{"formula": "Sc2As", "sg": "P4/nmm", "case": "(100) surface, 11.8 Å film", "xc": "r2SCAN+SOC", "DOS within ~0.2 eV of EF [states/eV per atom]": 1.014}
{"formula": "La2Pd2SiAs", "sg": "P-6m2", "case": "(11-20) surface, 6.4 Å film", "xc": "optPBE-vdW", "DOS within ~0.2 eV of EF [states/eV per atom]": 0.824}
{"formula": "(101)-oriented ordered CoIn₀.₂Al₀.₈ surface", "sg": "P4/mmm", "case": "5.6 Å slab", "xc": "r2SCAN", "DOS within ~0.2 eV of EF [states/eV per atom]": 0.426, "spin polarization P close to the Fermi level [%]": -5.28, "max. atomic spin moment ms [μ_B]": 1.786}
{"formula": "(10-11)-oriented LaV₆Sn₆ surface", "sg": "P6/mmm", "case": "4.2 Å slab", "xc": "PBEsol", "DOS within ~0.2 eV of EF [states/eV per atom]": 0.973, "spin polarization P close to the Fermi level [%]": 1.96, "max. atomic spin moment ms [μ_B]": 0.498}
{"formula": "AgZn₄", "sg": "I4/mmm", "xc": "r2SCAN", "DOS within ~0.2 eV of EF [states/eV per atom]": 0.244}
{"formula": "Pt4Ag", "sg": "I4/m", "case": "(110) surface, 13.3 Å film", "xc": "HISS+SOC", "DOS within ~0.2 eV of EF [states/eV per atom]": 0.658}
{"formula": "(10-10)-oriented MgPdGa surface", "sg": "P-62m", "case": "8.5 Å slab", "xc": "r2SCAN", "DOS within ~0.2 eV of EF [states/eV per atom]": 0.363}
{"formula": "(110)-oriented Zr₂O surface", "sg": "Pnnm", "case": "11.4 Å slab", "xc": "LDA", "DOS within ~0.2 eV of EF [states/eV per atom]": 0.762}